Simulation summary

BaIr₂P₂ in P3₂21 by r²SCAN shifted to the HSE06 gap -> n_∞ 5.77, ε_inf 33.3, real part of the complex refractive index at 589 nm 4.02, optical birefringence (λ → ∞) 0.590, birefringence at a wavelength of 589 nm 1.393, threshold energy for direct absorption of 1 per micrometer 0.50 eV
magnesium thioaluminate in I4̄ by r²SCAN shifted to the HSE06 gap -> n_∞ 2.07, ε_inf 4.28, real part of the complex refractive index at 589 nm 2.13, optical birefringence (λ → ∞) 0.006, birefringence at a wavelength of 589 nm 0.009, Abbe number 26
Cs₂LiInP₂ in Ibam by r²SCAN+rVV10 shifted to the HSE06 gap -> n_∞ 2.58, ε_inf 6.67, real part of the complex refractive index at 589 nm 2.93, optical birefringence (λ → ∞) 0.153, birefringence at a wavelength of 589 nm 0.301, threshold energy for direct absorption of 1 per micrometer 2.20 eV
Ba3Fe2HfO8 in P-3m1 by r²SCAN+U shifted to the HSE06 gap -> n_∞ 1.97, ε_inf 3.88, real part of the complex refractive index at 589 nm 2.02, optical birefringence (λ → ∞) 0.130, birefringence at a wavelength of 589 nm 0.144, Abbe number 27
Cs2YCuBr6 in Fm-3m by r²SCAN+rVV10 shifted to the HSE06 gap -> n_∞ 1.87, ε_inf 3.48, real part of the complex refractive index at 589 nm 1.91, Abbe number 28, threshold energy for direct absorption of 1 per micrometer 4.34 eV, calculated energy difference ΔE (absorption onset minus band gap) 0.20 eV
titanium(III) oxyfluoride in P2/m by r²SCAN+U shifted to the HSE06 gap -> n_∞ 2.39, ε_inf 5.70, real part of the complex refractive index at 589 nm 3.21, optical birefringence (λ → ∞) 0.762, birefringence at a wavelength of 589 nm 1.841, threshold energy for direct absorption of 1 per micrometer 1.71 eV
K₂Pb₂Ti₂O₇ in P3̄ by r²SCAN shifted to the HSE06 gap -> n_∞ 1.93, ε_inf 3.74, real part of the complex refractive index at 589 nm 1.99, optical birefringence (λ → ∞) 0.091, birefringence at a wavelength of 589 nm 0.107, Abbe number 22
Ra₂(NO₃)(OH)₃ in P6̄2m by r²SCAN shifted to the HSE06 gap -> n_∞ 1.66, ε_inf 2.75, real part of the complex refractive index at 589 nm 1.68, optical birefringence (λ → ∞) 0.089, birefringence at a wavelength of 589 nm 0.095, Abbe number 51
LiPmSe₂ in R3̄m by r²SCAN shifted to the HSE06 gap -> n_∞ 2.49, ε_inf 6.19, real part of the complex refractive index at 589 nm 2.68, optical birefringence (λ → ∞) 0.107, birefringence at a wavelength of 589 nm 0.142, threshold energy for direct absorption of 1 per micrometer 3.24 eV
InZr₃F₁₅ in R3̄c by r²SCAN shifted to the HSE06 gap -> n_∞ 1.57, ε_inf 2.48, real part of the complex refractive index at 589 nm 1.58, optical birefringence (λ → ∞) 0.002, birefringence at a wavelength of 589 nm 0.002, Abbe number 76
TlAgReCl₆ in P3̄1c by r²SCAN+rVV10 shifted to the HSE06 gap -> n_∞ 2.00, ε_inf 4.01, real part of the complex refractive index at 589 nm 2.12, optical birefringence (λ → ∞) 0.044, birefringence at a wavelength of 589 nm 0.074, threshold energy for direct absorption of 1 per micrometer 2.72 eV
Y₃AsTe₃ in P6₃/m by r²SCAN+rVV10 shifted to the HSE06 gap -> n_∞ 2.97, ε_inf 8.81, real part of the complex refractive index at 589 nm 3.11, optical birefringence (λ → ∞) 0.454, birefringence at a wavelength of 589 nm 0.632, threshold energy for direct absorption of 1 per micrometer 0.93 eV
ThGeI₆ in P3̄1m by r²SCAN+rVV10 shifted to the HSE06 gap -> n_∞ 2.33, ε_inf 5.41, real part of the complex refractive index at 589 nm 2.52, optical birefringence (λ → ∞) 0.141, birefringence at a wavelength of 589 nm 0.194, Abbe number 8.0
(H₃O)SbF₆ in I2₁3 by r²SCAN+rVV10 shifted to the HSE06 gap -> n_∞ 1.42, ε_inf 2.02, real part of the complex refractive index at 589 nm 1.43, Abbe number 90, threshold energy for direct absorption of 1 per micrometer 7.80 eV, calculated energy difference ΔE (absorption onset minus band gap) 0.35 eV
Ba₃BiRuIrO₉ in Cc by r²SCAN shifted to the HSE06 gap -> n_∞ 2.68, ε_inf 7.16, real part of the complex refractive index at 589 nm 2.05, optical birefringence (λ → ∞) 0.502, birefringence at a wavelength of 589 nm 0.272, threshold energy for direct absorption of 1 per micrometer 1.51 eV
Cs3SbF8 in P63mc by r²SCAN shifted to the HSE06 gap -> n_∞ 1.49, ε_inf 2.23, real part of the complex refractive index at 589 nm 1.50, optical birefringence (λ → ∞) 0.003, birefringence at a wavelength of 589 nm 0.003, Abbe number 78
Na₂LiPuI₆ in R3 by r²SCAN+rVV10 shifted to the HSE06 gap -> n_∞ 1.89, ε_inf 3.57, real part of the complex refractive index at 589 nm 1.94, optical birefringence (λ → ∞) 0.015, birefringence at a wavelength of 589 nm 0.018, Abbe number 24
SrCaCd2O4 in Cmmm by r²SCAN shifted to the HSE06 gap -> n_∞ 2.11, ε_inf 4.45, real part of the complex refractive index at 589 nm 2.29, optical birefringence (λ → ∞) 0.016, birefringence at a wavelength of 589 nm 0.013, threshold energy for direct absorption of 1 per micrometer 2.18 eV
Cs2Ag2HfTe4 in C222 by r²SCAN+rVV10 shifted to the HSE06 gap -> n_∞ 2.45, ε_inf 6.02, real part of the complex refractive index at 589 nm 2.70, optical birefringence (λ → ∞) 0.024, birefringence at a wavelength of 589 nm 0.030, threshold energy for direct absorption of 1 per micrometer 2.70 eV
Cs2InBr5 in I4mm by r²SCAN+rVV10 shifted to the HSE06 gap -> n_∞ 1.76, ε_inf 3.08, real part of the complex refractive index at 589 nm 1.80, optical birefringence (λ → ∞) 0.049, birefringence at a wavelength of 589 nm 0.059, Abbe number 25
YMgScSe₄ in Imma by r²SCAN+rVV10 shifted to the HSE06 gap -> n_∞ 2.47, ε_inf 6.11, real part of the complex refractive index at 589 nm 2.69, optical birefringence (λ → ∞) 0.024, birefringence at a wavelength of 589 nm 0.049, threshold energy for direct absorption of 1 per micrometer 2.62 eV
KAu(IO₃)₄ in P1 by r²SCAN shifted to the HSE06 gap -> n_∞ 2.02, ε_inf 4.09, real part of the complex refractive index at 589 nm 2.09, optical birefringence (λ → ∞) 0.212, birefringence at a wavelength of 589 nm 0.246, Abbe number 19
CsZnMnF₆ in Imma by r²SCAN+U shifted to the HSE06 gap -> n_∞ 1.53, ε_inf 2.33, real part of the complex refractive index at 589 nm 1.54, optical birefringence (λ → ∞) 0.053, birefringence at a wavelength of 589 nm 0.059, Abbe number 44
Na₂CuMnF₈ in C2/m by r²SCAN+U shifted to the HSE06 gap -> n_∞ 1.51, ε_inf 2.28, real part of the complex refractive index at 589 nm 1.53, optical birefringence (λ → ∞) 0.085, birefringence at a wavelength of 589 nm 0.098, Abbe number 39